Relaxed structures from a DFT study of Ni on Ga's site at the perfect basal screw dislocation in GaN (P63mc)

They can include metastable forms and reference structures, such as a clean host or a free molecule. Learned potentials proposed many of the starting structures, and made any amorphous part.

The defect in the dipole's cell (Ga287N288Ni, charge -1, net moment 2 μB), relaxed in r2SCAN:
576
Lattice="16.6421 -15.5336 1.5917 16.5744 15.5336 -1.592 0 0 12.7345" pbc="T T T"
N 23.265 7.438 -0.687
Ga 10.364 8.084 -0.624
N 12.205 7.449 -0.472
Ga 21.435 8.083 -0.515
N 21.434 10.042 -0.495
Ga 12.207 10.672 -0.487
N 21.424 4.874 -0.398
Ga 12.219 5.499 -0.414
N 17.735 7.459 -0.405
Ga 15.897 8.092 -0.397
N 15.897 10.042 -0.401
Ga 17.737 10.679 -0.397
N 15.902 4.865 -0.309
Ga 17.741 5.508 -0.319
N 17.732 12.631 -0.324
Ga 15.892 13.267 -0.301
N 12.203 2.261 -0.179
Ga 21.38 2.919 -0.205
N 17.72 2.276 -0.125
Ga 15.892 2.915 -0.139
N 15.927 -0.318 0.143
Ga 17.759 0.329 0.121
N 21.423 -0.34 0.224
Ga 12.241 0.315 0.184
N 3.861 2.272 0.206
Ga 29.73 2.913 0.173
N 17.77 -2.904 0.328
Ga 15.933 -2.267 0.302
Ga 23.225 0.353 0.309
N 25.988 2.253 0.314
N 12.247 -2.919 0.391
Ga 21.456 -2.276 0.429
N 10.43 -0.327 0.379
Ga 10.413 -2.273 0.532
N 23.296 -2.896 0.639
Ga 7.61 2.901 0.562
N 7.614 4.85 0.612
Ga 26.046 5.479 0.606
N 10.406 -5.501 0.651
Ga 23.309 -4.846 0.66
N 27.011 -5.501 0.942
Ga 6.701 -4.857 0.936
Ga 24.199 8.073 0.878
N 6.69 -2.898 0.964
Ga 24.193 2.9 1.035
N 24.22 4.85 0.982
Ga 9.444 5.489 0.966
N 9.43 7.44 0.954
Ga 27.014 -2.261 1.06
N 20.497 7.462 1.094
Ga 13.133 8.088 1.126
N 13.135 10.036 1.11
Ga 20.505 10.675 1.112
N 28.85 -2.916 1.201
Ga 4.854 -2.276 1.173
N 27.03 -0.319 1.213
N 9.393 2.245 1.246
N 13.145 4.859 1.202
Ga 20.504 5.509 1.191
N 14.972 7.454 1.196
Ga 18.661 8.093 1.18
N 18.662 10.046 1.187
Ga 14.973 10.677 1.192
Ga 6.645 0.346 1.316
N 18.659 4.874 1.281
Ga 14.981 5.503 1.269
N 14.972 12.626 1.276
Ga 18.657 13.266 1.275
N 4.838 -0.322 1.388
N 32.535 -0.317 1.45
Ga 28.84 0.321 1.404
N 20.437 2.27 1.427
Ga 13.135 2.911 1.403
Ga 1.146 0.328 1.477
N 14.966 2.271 1.469
Ga 18.632 2.922 1.454
N 14.998 -13.261 1.714
Ga 18.68 -12.613 1.747
N 18.674 -0.319 1.744
Ga 15.001 0.322 1.717
N 13.175 -0.324 1.791
Ga 20.501 0.337 1.764
N 28.808 2.265 1.759
Ga 4.795 2.924 1.837
N 18.7 -10.662 1.908
Ga 15.013 -10.032 1.912
N 15.01 -2.909 1.91
Ga 18.692 -2.266 1.915
Ga 26.975 2.909 1.911
N 13.182 -10.673 1.973
Ga 20.536 -10.022 1.997
N 15.011 -8.08 1.989
Ga 18.696 -7.439 2.008
N 18.698 -5.49 2.002
Ga 15.011 -4.859 1.993
N 20.527 -2.908 2.023
Ga 13.172 -2.274 1.956
N 24.287 -0.317 2.045
Ga 9.446 0.315 1.962
N 6.59 2.239 2.024
N 20.536 -8.074 2.096
Ga 13.168 -7.45 2.054
N 13.174 -5.499 2.073
Ga 20.539 -4.855 2.078
N 9.465 -8.095 2.225
N 9.464 -2.909 2.165
Ga 24.245 -2.252 2.243
N 26.997 4.853 2.163
Ga 6.664 5.488 2.193
Ga 24.236 -7.448 2.304
N 24.242 -5.496 2.274
Ga 9.472 -4.863 2.255
N 7.635 -5.498 2.507
Ga 26.079 -4.854 2.52
Ga 7.64 -2.262 2.545
N 23.267 7.441 2.496
N 26.07 -2.908 2.612
N 10.388 4.848 2.599
Ga 23.273 5.481 2.582
Ga 10.364 8.084 2.559
N 12.205 7.449 2.711
Ga 21.432 8.086 2.669
N 21.435 10.043 2.689
Ga 12.207 10.671 2.697
N 3.921 -2.904 2.765
Ga 29.774 -2.269 2.818
N 7.687 -0.316 2.756
Ga 26.045 0.326 2.815
N 23.192 2.24 2.803
Ga 10.378 2.905 2.836
N 21.428 4.874 2.784
Ga 12.219 5.499 2.77
N 17.735 7.46 2.78
Ga 15.896 8.092 2.787
N 15.898 10.042 2.782
Ga 17.737 10.679 2.787
N 15.902 4.866 2.876
Ga 17.74 5.509 2.867
N 17.733 12.631 2.859
Ga 15.894 13.267 2.883
N 2.078 -0.317 3.042
N 29.782 -0.321 2.98
Ga 3.902 0.336 3.029
N 12.203 2.261 3.005
Ga 15.888 2.916 3.049
Ga 21.4 2.92 2.961
Ga 31.605 0.324 3.059
N 17.712 2.275 3.069
N 17.757 -13.259 3.315
Ga 15.923 -12.618 3.319
N 15.924 -0.318 3.329
Ga 17.754 0.329 3.31
N 21.44 -0.322 3.404
Ga 12.241 0.315 3.368
N 3.862 2.273 3.388
Ga 29.741 2.914 3.358
N 15.941 -10.668 3.49
Ga 17.774 -10.025 3.505
N 17.768 -2.903 3.516
Ga 15.93 -2.267 3.487
Ga 23.25 0.356 3.486
N 26.003 2.253 3.509
N 21.465 -10.659 3.59
Ga 12.25 -10.035 3.588
N 17.774 -8.076 3.593
Ga 15.933 -7.442 3.581
N 15.936 -5.492 3.587
Ga 17.774 -4.853 3.585
N 12.247 -2.919 3.574
Ga 21.462 -2.268 3.613
N 10.43 -0.327 3.563
N 12.242 -8.083 3.653
Ga 21.467 -7.442 3.704
N 21.47 -5.491 3.686
Ga 12.245 -4.868 3.67
Ga 10.413 -2.273 3.716
Ga 7.61 2.901 3.746
Ga 10.397 -7.456 3.802
N 10.406 -5.501 3.833
Ga 23.309 -4.846 3.845
N 23.297 -2.896 3.824
N 7.613 4.85 3.795
Ga 26.051 5.487 3.799
N 23.303 -8.093 3.875
N 27.011 -5.501 4.125
Ga 6.701 -4.855 4.12
N 6.69 -2.896 4.147
N 9.43 7.441 4.137
Ga 24.202 8.079 4.066
Ga 27.017 -2.263 4.244
N 24.225 4.856 4.168
Ga 9.444 5.489 4.15
Ga 24.219 2.903 4.25
N 20.499 7.461 4.276
Ga 13.133 8.087 4.31
N 13.136 10.035 4.294
Ga 20.505 10.676 4.297
N 28.852 -2.917 4.384
Ga 4.854 -2.275 4.357
N 27.036 -0.322 4.394
N 9.392 2.246 4.43
N 13.145 4.859 4.386
Ga 20.505 5.509 4.378
N 14.972 7.454 4.379
Ga 18.661 8.093 4.364
N 18.662 10.046 4.37
Ga 14.973 10.676 4.376
Ga 6.645 0.346 4.5
N 18.663 4.873 4.464
Ga 14.981 5.503 4.454
N 14.974 12.625 4.459
Ga 18.657 13.266 4.459
N 4.838 -0.322 4.572
N 32.538 -0.317 4.632
Ga 28.846 0.321 4.588
N 20.467 2.276 4.598
Ga 13.134 2.912 4.588
Ga 18.648 2.922 4.634
Ga 1.149 0.328 4.66
N 14.964 2.271 4.656
N 15.004 -13.262 4.896
Ga 18.681 -12.612 4.929
N 18.685 -0.314 4.926
Ga 15.001 0.322 4.903
N 28.822 2.265 4.94
N 13.175 -0.324 4.976
Ga 20.514 0.343 4.95
Ga 4.795 2.924 5.021
N 18.701 -10.662 5.09
Ga 15.016 -10.03 5.095
N 15.01 -2.908 5.095
Ga 13.171 -2.273 5.14
Ga 18.695 -2.263 5.099
Ga 9.446 0.315 5.146
Ga 26.991 2.91 5.101
N 13.184 -10.672 5.155
Ga 20.536 -10.021 5.181
N 15.012 -8.079 5.172
Ga 13.169 -7.447 5.238
Ga 18.697 -7.437 5.191
N 18.7 -5.488 5.186
Ga 15.011 -4.858 5.177
N 20.531 -2.901 5.206
N 24.292 -0.309 5.222
N 6.59 2.239 5.208
N 20.536 -8.073 5.281
N 13.174 -5.497 5.256
Ga 20.541 -4.851 5.262
N 9.464 -2.908 5.349
N 27.004 4.856 5.346
N 9.466 -8.09 5.41
Ga 9.472 -4.862 5.439
Ga 24.247 -2.248 5.426
Ga 6.664 5.489 5.377
Ga 24.236 -7.448 5.488
N 24.242 -5.495 5.458
N 7.635 -5.495 5.69
Ga 26.079 -4.854 5.704
Ga 7.64 -2.261 5.728
N 23.268 7.444 5.679
Ga 10.364 8.084 5.743
N 26.071 -2.908 5.795
N 10.388 4.849 5.783
Ga 23.278 5.484 5.776
N 3.921 -2.903 5.948
N 7.687 -0.315 5.94
N 12.205 7.449 5.895
Ga 21.433 8.087 5.854
N 21.435 10.044 5.872
Ga 12.208 10.671 5.88
Ga 29.776 -2.27 6.002
Ga 26.055 0.332 5.996
N 23.212 2.252 5.969
Ga 10.377 2.905 6.02
N 21.431 4.879 5.967
Ga 12.219 5.5 5.953
N 17.735 7.459 5.962
Ga 15.897 8.092 5.971
N 15.897 10.042 5.966
Ga 17.737 10.679 5.971
N 17.733 12.631 6.043
Ga 21.416 2.925 6.147
N 15.903 4.866 6.059
Ga 17.742 5.508 6.05
Ga 15.893 13.267 6.068
N 2.077 -0.317 6.227
N 29.788 -0.323 6.161
Ga 3.901 0.337 6.213
Ga 31.61 0.323 6.242
N 12.202 2.261 6.189
N 17.724 2.277 6.248
Ga 15.895 2.916 6.231
N 17.762 -13.26 6.498
Ga 15.931 -12.617 6.501
N 15.93 -0.316 6.512
Ga 17.762 0.332 6.494
Ga 29.758 2.916 6.537
N 21.451 -0.314 6.588
Ga 12.24 0.315 6.552
N 3.861 2.273 6.573
N 15.943 -10.667 6.672
Ga 17.777 -10.024 6.688
N 17.771 -2.9 6.699
Ga 15.933 -2.266 6.671
N 10.429 -0.326 6.747
Ga 23.263 0.365 6.676
N 26.014 2.253 6.675
N 21.465 -10.659 6.774
Ga 12.255 -10.032 6.773
N 12.244 -8.08 6.837
N 17.775 -8.074 6.776
Ga 15.934 -7.441 6.764
N 15.937 -5.49 6.77
Ga 17.776 -4.85 6.769
N 12.247 -2.918 6.758
Ga 21.467 -2.261 6.797
Ga 21.467 -7.439 6.888
N 21.471 -5.489 6.869
Ga 12.245 -4.867 6.854
Ga 10.413 -2.272 6.9
Ga 7.609 2.901 6.929
Ga 10.399 -7.453 6.989
N 10.406 -5.498 7.017
Ga 23.311 -4.843 7.029
N 23.301 -2.892 7.007
N 7.613 4.85 6.979
Ga 26.053 5.487 6.986
N 23.303 -8.092 7.058
N 27.011 -5.5 7.309
Ga 6.701 -4.853 7.304
N 6.69 -2.895 7.33
N 24.23 4.856 7.348
Ga 9.443 5.489 7.334
N 9.43 7.441 7.321
Ga 24.202 8.079 7.252
Ga 27.019 -2.263 7.427
Ga 4.854 -2.275 7.541
Ga 24.227 2.899 7.467
N 20.498 7.463 7.459
Ga 13.133 8.087 7.494
Ga 18.662 8.093 7.547
N 13.135 10.035 7.478
Ga 20.504 10.676 7.481
N 28.854 -2.918 7.568
N 27.046 -0.327 7.571
N 9.392 2.246 7.614
N 13.146 4.859 7.569
N 18.664 4.875 7.647
Ga 14.982 5.503 7.636
Ga 20.507 5.51 7.564
N 14.972 7.454 7.563
N 18.662 10.046 7.554
Ga 14.972 10.677 7.559
N 14.972 12.626 7.644
Ga 18.657 13.266 7.643
Ga 6.645 0.346 7.684
N 4.838 -0.322 7.756
N 32.536 -0.317 7.819
Ga 1.147 0.328 7.845
Ga 28.852 0.322 7.768
N 14.966 2.271 7.836
N 20.478 2.284 7.781
Ga 13.136 2.911 7.771
Ga 18.659 2.923 7.817
N 15.017 -13.262 8.076
Ga 18.68 -12.613 8.114
N 18.694 -0.311 8.11
Ga 15.002 0.323 8.085
Ga 20.526 0.353 8.137
N 28.848 2.264 8.109
N 13.176 -0.323 8.159
Ga 4.794 2.924 8.205
N 13.19 -10.669 8.338
N 18.7 -10.662 8.274
Ga 15.02 -10.028 8.279
N 15.01 -2.908 8.277
Ga 13.172 -2.273 8.324
Ga 18.7 -2.259 8.283
Ga 9.445 0.315 8.33
Ga 27.017 2.908 8.264
Ga 20.536 -10.021 8.364
N 15.014 -8.078 8.356
Ga 13.171 -7.447 8.422
Ga 18.698 -7.436 8.375
N 13.175 -5.496 8.44
N 18.702 -5.486 8.369
Ga 15.012 -4.857 8.361
Ga 20.543 -4.847 8.445
N 20.536 -2.896 8.39
N 24.299 -0.307 8.404
N 6.589 2.239 8.392
N 20.536 -8.074 8.463
N 9.464 -2.908 8.533
N 27.011 4.857 8.526
N 9.467 -8.087 8.592
N 24.243 -5.495 8.641
Ga 9.473 -4.861 8.623
Ga 24.249 -2.239 8.611
Ga 6.664 5.488 8.56
Ga 24.236 -7.447 8.672
N 7.635 -5.493 8.873
Ga 26.079 -4.852 8.887
Ga 7.64 -2.262 8.913
N 23.266 7.446 8.858
Ga 10.364 8.084 8.927
N 26.072 -2.907 8.978
N 10.388 4.848 8.966
Ga 23.287 5.472 8.97
Ga 21.435 8.085 9.036
N 3.92 -2.903 9.132
N 7.687 -0.316 9.124
N 23.232 2.264 9.127
Ga 12.219 5.499 9.137
N 12.205 7.449 9.079
N 17.735 7.46 9.146
N 15.897 10.042 9.15
N 21.434 10.044 9.056
Ga 12.206 10.672 9.064
Ga 29.773 -2.268 9.187
Ga 26.069 0.347 9.167
Ga 10.378 2.905 9.203
N 15.903 4.866 9.242
N 21.428 4.884 9.151
Ga 17.742 5.508 9.233
Ga 15.897 8.092 9.154
Ga 17.737 10.679 9.154
N 17.732 12.631 9.227
Ga 21.452 2.932 9.336
Ga 15.892 13.267 9.251
N 2.077 -0.317 9.412
N 29.781 -0.322 9.351
Ga 3.901 0.336 9.397
Ga 31.603 0.323 9.428
N 12.203 2.261 9.372
N 17.722 2.277 9.425
Ga 15.895 2.916 9.412
N 17.761 -13.26 9.684
Ga 15.927 -12.618 9.689
N 15.93 -0.317 9.694
Ga 12.241 0.315 9.735
Ga 17.762 0.332 9.674
Ga 29.741 2.91 9.729
N 21.468 -0.305 9.773
N 26.058 2.239 9.791
N 3.861 2.273 9.757
N 15.943 -10.668 9.858
Ga 17.776 -10.025 9.872
Ga 15.934 -7.441 9.949
N 12.247 -2.919 9.942
N 17.771 -2.901 9.88
Ga 15.933 -2.266 9.854
N 10.43 -0.327 9.93
Ga 23.282 0.416 9.852
N 21.465 -10.659 9.958
Ga 12.256 -10.032 9.956
N 12.247 -8.079 10.02
N 17.775 -8.075 9.959
N 15.937 -5.491 9.954
Ga 12.245 -4.868 10.038
Ga 17.776 -4.851 9.952
Ga 21.474 -2.252 9.98
Ga 21.467 -7.441 10.07
N 21.472 -5.491 10.051
Ga 10.413 -2.273 10.084
Ga 7.61 2.9 10.113
N 23.303 -8.093 10.241
Ga 10.4 -7.456 10.174
N 10.407 -5.499 10.2
Ga 23.311 -4.843 10.211
N 23.303 -2.894 10.19
N 7.613 4.85 10.163
Ga 26.028 5.471 10.163
Ga 24.202 8.069 10.432
N 27.01 -5.5 10.493
Ga 6.701 -4.856 10.489
N 6.69 -2.897 10.514
N 24.226 4.862 10.524
Ga 9.444 5.489 10.517
N 9.43 7.44 10.504
Ga 27.014 -2.261 10.612
N 20.497 7.462 10.643
Ga 4.854 -2.276 10.724
Ni 24.278 2.839 10.695
Ga 20.506 5.507 10.744
N 14.972 7.454 10.746
Ga 13.133 8.088 10.677
Ga 18.662 8.093 10.731
N 13.135 10.035 10.662
N 18.661 10.046 10.738
Ga 14.972 10.677 10.743
Ga 20.504 10.675 10.664
N 28.85 -2.918 10.752
N 27.03 -0.325 10.768
N 9.392 2.245 10.797
N 13.146 4.859 10.753
N 18.661 4.874 10.831
Ga 14.982 5.503 10.82
N 14.971 12.626 10.827
Ga 18.657 13.266 10.826
N 4.838 -0.322 10.939
Ga 6.645 0.346 10.867
N 32.535 -0.317 11.003
Ga 1.146 0.328 11.029
Ga 28.835 0.324 10.957
N 14.966 2.271 11.018
N 20.467 2.278 10.954
Ga 13.135 2.911 10.953
Ga 18.652 2.922 10.993
N 15.006 -13.262 11.266
Ga 18.679 -12.613 11.299
N 13.176 -0.324 11.342
N 18.688 -0.314 11.29
Ga 15.002 0.322 11.267
Ga 20.519 0.345 11.312
N 28.804 2.267 11.308
Ga 4.795 2.924 11.389
Ga 26.947 2.904 11.423
N 13.186 -10.674 11.524
N 18.7 -10.662 11.459
Ga 15.016 -10.031 11.464
Ga 20.536 -10.022 11.548
N 15.013 -8.08 11.54
Ga 15.011 -4.858 11.544
N 15.01 -2.909 11.46
Ga 13.172 -2.274 11.507
Ga 18.698 -2.263 11.464
Ga 9.446 0.315 11.513
N 20.536 -8.074 11.647
Ga 13.17 -7.449 11.607
Ga 18.697 -7.438 11.559
N 13.175 -5.498 11.624
N 18.7 -5.489 11.552
Ga 20.541 -4.853 11.624
N 20.532 -2.905 11.565
N 24.285 -0.307 11.602
N 6.59 2.239 11.575
N 9.464 -2.91 11.716
N 26.999 4.847 11.711
Ga 6.664 5.488 11.744
N 9.47 -8.09 11.775
N 24.242 -5.496 11.825
Ga 9.472 -4.865 11.806
Ga 24.244 -2.244 11.793
Ga 24.236 -7.448 11.855
N 7.635 -5.498 12.058
Ga 26.078 -4.853 12.071
Ga 7.64 -2.263 12.096
N 10.388 4.848 12.15
Ga 23.282 5.458 12.106
N 26.068 -2.908 12.164
N 3.92 -2.904 12.316
N 7.687 -0.316 12.307
Ga 29.772 -2.268 12.369
Ga 26.036 0.33 12.363
N 23.115 2.198 12.411
Ga 10.378 2.905 12.386
N 29.779 -0.32 12.533
N 2.077 -0.317 12.594
Ga 3.901 0.336 12.58
Ga 31.602 0.324 12.611
N 17.758 -13.26 12.868
Ga 15.924 -12.619 12.874
N 15.941 -10.669 13.042
N 21.465 -10.659 13.142
Ga 12.246 -10.04 13.137
Ga 17.775 -10.026 13.056
N 17.774 -8.076 13.143
Ga 15.933 -7.443 13.132
N 15.936 -5.492 13.138
Ga 17.775 -4.853 13.135
N 12.244 -8.085 13.204
N 21.47 -5.491 13.235
Ga 12.244 -4.868 13.221
Ga 21.466 -7.441 13.254
N 23.303 -8.093 13.425
Ga 10.398 -7.458 13.352
